* hexagonal Mo2GaC(0001) with a tetragonal FePt(101) overlayer: r²SCAN+rVV10 work of separation 4.79 J m⁻², shortest interatomic distance across the interface 2.55 Å, Φ(FePt) − Φ(Mo2GaC) 0.0648 eV
* orthorhombic Ca2Ga2O5(010) with a B2 NdHg(110) overlayer: r²SCAN+rVV10 (remark: this method failed a lab check: work of separation) work of separation 2.05 J m⁻²
* stannite-type Cu2CdGeTe4(103) with a hexagonal MoS2(0001) overlayer: r²SCAN+rVV10 work of separation 0.262 J m⁻², shortest interatomic distance across the interface 2.29 Å, interface dipole -0.106 eV
* TiO2(110) (P42/mnm) with a h-YInO3(10-10) overlayer: r²SCAN+rVV10 work of separation 1.43 J m⁻², shortest interatomic distance across the interface 1.77 Å, interface dipole -1.64 eV
* monoclinic HfZrO4(10-2) [ferroelectric hafnia (210)] with a cubic LaZn(110) overlayer: r²SCAN+rVV10 (remark: this method failed a lab check: work of separation) work of separation 2.00 J m⁻²
* Cmcm Gd3NbO7(100) on Fd-3m Si(110), fit 2: r²SCAN+rVV10 work of separation 1.66 J m⁻², shortest interatomic distance across the interface 1.65 Å, interface dipole -3.18 eV
* cubic Li2S(110) with a tetragonal AlGaAs2(100) [zincblende (110)] overlayer: r²SCAN+rVV10 work of separation 1.38 J m⁻², shortest interatomic distance across the interface 2.38 Å, interface dipole 1.61 eV
* trigonal SrMg2N2(0001) with a B1 NaI(100) overlayer: r²SCAN+rVV10 work of separation 0.297 J m⁻², shortest interatomic distance across the interface 2.76 Å, interface dipole 0.294 eV
* P42/mnm IrO2(110) on Pm-3m Mg3NF3(100): r²SCAN+rVV10 (remark: this method failed a lab check: work of separation) work of separation 1.63 J m⁻²
* hexagonal Ba4Ta2O9(0001) with a cubic LaPd3(111) overlayer: r²SCAN+rVV10 (remark: this method failed a lab check: work of separation) work of separation 1.03 J m⁻²
* cubic TaIr3(111) with an α-Al(111) overlayer: r²SCAN+rVV10 work of separation 5.00 J m⁻², shortest interatomic distance across the interface 2.54 Å, Φ(Al) − Φ(TaIr3) -1.39 eV
* orthorhombic Au2O3(110) with an α-Al(110) overlayer: r²SCAN+rVV10 (remark: this method failed a lab check: work of separation) work of separation 6.29 J m⁻²